Simulation summary

r2SCAN+rVV10 on rev-vdW-DF2 geometries gives an ordered monolayer of the alcohol C12H26O (R-OH → RO* + H*, R = dodecyl, H* on a surface anion) on bare tetragonal SrTiO3(001), TiO2-ended (remark: not checked against measurements; a small difference, which magnifies errors; at one density or more, protons moved, so the layer isn't quite the equation's product) a ΔE per added molecule (3.30 → 4.95 molecules/nm², ΔE < 0 favorable) of -2.2 eV. BEEF-vdW on rev-vdW-DF2 geometries gives an ordered monolayer of the alkyne C8H6 (R-C≡CH → RCC* + ½ H2, R = phenyl) on bare Pt(111) surface (remark: not checked against measurements; a small difference, which magnifies errors) a ΔE per added molecule (3.75 → 4.28 molecules/nm², ΔE < 0 favorable) of 0.5 eV. optB88-vdW on rev-vdW-DF2 geometries predicts that an ordered monolayer of the thiol C6HF5S (R-SH → RS* + ½ H2, R = pentafluorophenyl) on clean RuAl(110) surface (remark: not checked against measurements; r2SCAN+rVV10's magnetism here may be an artefact; a small difference, which magnifies errors; at one density or more, a packing with broken molecules is lower, so the layer may not last) has a ΔE per added molecule (2.66 → 3.19 molecules/nm², ΔE < 0 favorable) of -2.1 eV and a ΔE per added molecule (3.19 → 3.99 molecules/nm², ΔE < 0 favorable) of -2.1 eV. rev-vdW-DF2 gives an ordered monolayer of C6H6O (R-OH → RO* + H*, R = phenyl, H* on a surface anion) on clean AlN(10-10) surface (remark: not checked against measurements; a small difference, which magnifies errors) a ΔE per added molecule (2.59 → 3.24 molecules/nm², ΔE < 0 favorable) of -3.9 eV and a ΔE per added molecule (3.24 → 4.32 molecules/nm², ΔE < 0 favorable) of -2.3 eV. r2SCAN+rVV10 on rev-vdW-DF2 geometries predicts that an ordered monolayer of the thiol C12H23F3S (R-SH → RS* + ½ H2, R = 12,12,12-trifluorododecyl) on clean TiN(100) surface (remark: not checked against measurements; a small difference, which magnifies errors) has a ΔE per added molecule (3.20 → 3.74 molecules/nm², ΔE < 0 favorable) of -2.5 eV and a ΔE per added molecule (3.74 → 4.48 molecules/nm², ΔE < 0 favorable) of -2.4 eV. BEEF-vdW on rev-vdW-DF2 geometries predicts that an ordered monolayer of the phosphonic acid C11H26NO3P (R-PO(OH)2 → RPO3H* + H*, R = 11-aminoundecyl, H* on a surface anion) on clean GaN(10-10) surface (remark: not checked against measurements; a small difference, which magnifies errors; at one density or more, protons moved, so the layer isn't quite the equation's product) has a ΔE per added molecule (2.43 → 3.04 molecules/nm², ΔE < 0 favorable) of -5.5 eV and a ΔE per added molecule (3.04 → 4.06 molecules/nm², ΔE < 0 favorable) of -2.3 eV. BEEF-vdW on rev-vdW-DF2 geometries gives an ordered monolayer of the phosphonic acid C11H23O3P (R-PO(OH)2 → RPO3H* + H*, R = undec-10-enyl, H* on a surface anion) on clean rutile TiO2(110) slab (remark: not checked against measurements; sensitive to the slab's thickness; a small difference, which magnifies errors; at one density or more, protons moved, so the layer isn't quite the equation's product) a ΔE per added molecule (2.61 → 3.49 molecules/nm², ΔE < 0 favorable) of -1.7 eV.